First-principles data

Task: estimate the r²SCAN result for tetragonal Al2GeTe (No. 122).
Answer: formation energy -0.27 eV/atom

Q: What does r²SCAN give for tetragonal Mo4Ta3Ti2 (No. 139)?
A: The formation energy is -0.09 eV/atom.

Task: estimate the r²SCAN result for Li3Ga2 (R-3m).
Answer: formation energy -0.35 eV/atom

Task: estimate the r²SCAN result for orthorhombic NiSmSi3 (No. 65).
Answer: formation energy -0.70 eV/atom

Task: estimate the optB86b-vdW result for rhombohedral TiGeO3 (No. 148).
Answer: formation energy -2.43 eV/atom

Task: estimate the r2SCAN+rVV10 result for monoclinic Pb3TeO6 (No. 15).
Answer: formation energy -1.30 eV/atom

As measured, TaS2 (phase not stated) has a formation enthalpy of -354 kJ/mol (298.15 K).
Task: estimate the optB86b-vdW result for 3R-TaS2 (R3m).
Answer: formation energy -1.13 eV/atom

Task: estimate the r²SCAN result for Ca2CuGe (P21/m).
Answer: formation energy -0.46 eV/atom

Q: What does r2SCAN+rVV10 give for hexagonal ZnKSb (No. 194)?
A: The formation energy is -0.50 eV/atom.

Experiment gives SrCO3 (Pnma) a formation enthalpy of -1220.1 kJ/mol (298 K).
Task: estimate the HSE06 result for calcite-type SrCO3 (R-3c).
Answer: formation energy -2.34 eV/atom

Q: What does HSE06 give for cubic ZnBa2TeO6 (No. 225)?
A: The formation energy is -2.03 eV/atom.

Task: estimate the r²SCAN result for cubic InSrBaSbO6 (No. 216).
Answer: formation energy -2.39 eV/atom

Task: estimate the r2SCAN+rVV10 result for tetragonal Ga2Cd5Se8 (No. 119).
Answer: formation energy -0.70 eV/atom

Task: estimate the r²SCAN result for trigonal Bi2La3S (No. 164).
Answer: formation energy -1.63 eV/atom

Task: estimate the r²SCAN result for tetragonal GaPt4Ni4 (No. 139).
Answer: formation energy -0.26 eV/atom

Task: estimate the r²SCAN result for Ru2Pt3 (R-3m).
Answer: formation energy -0.01 eV/atom

Q: What does r2SCAN+rVV10 give for orthorhombic Zr3Hf6N (No. 36)?
A: The formation energy is -0.43 eV/atom.

Q: What does GGA-PBEsol give for Pr3CuSi3 (Imm2)?
A: The formation energy is -0.70 eV/atom.

Q: What does r²SCAN give for monoclinic Sm2Si2O7 (No. 14)?
A: The formation energy is -3.47 eV/atom.

Task: estimate the HSE06+D3 result for tetragonal HgCuTe2 (No. 122).
Answer: formation energy -0.05 eV/atom

Task: estimate the r2SCAN+rVV10 result for cubic Ga3PdY (No. 221).
Answer: formation energy -0.70 eV/atom

Q: What does HSE06+D3 give for SmGaTe2 (P21/m)?
A: The formation energy is -1.22 eV/atom.

Q: What does r²SCAN give for monoclinic NbTi5C3 (No. 12)?
A: The formation energy is -0.70 eV/atom.

Task: estimate the r²SCAN result for monoclinic Pt5Tl2S6 (No. 14).
Answer: formation energy -0.55 eV/atom

Task: estimate the r²SCAN result for tetragonal Ti3Si2 (No. 127).
Answer: formation energy -0.80 eV/atom

Task: estimate the r²SCAN result for triclinic CoAg24P24S23 (No. 1).
Answer: formation energy -0.13 eV/atom

Q: What does r²SCAN give for rhombohedral Pd7Nb6 (No. 166) (nonmagnetic calculation)?
A: The formation energy is -0.16 eV/atom.

Task: estimate the r²SCAN result for hexagonal Al3Zr5N (No. 193).
Answer: formation energy -0.80 eV/atom

Q: What does r²SCAN give for triclinic MnIn8P7F48 (No. 1)?
A: The formation energy is -2.60 eV/atom.

Task: estimate the r2SCAN+U+rVV10 result for ilmenite-type SnMnO3.
Answer: formation energy -1.99 eV/atom

Task: estimate the HSE06 result for triclinic SrGa2Se4O12 (No. 2).
Answer: formation energy -1.38 eV/atom

Q: What does r²SCAN give for hexagonal OsRu3 (No. 194)?
A: The formation energy is -0.01 eV/atom.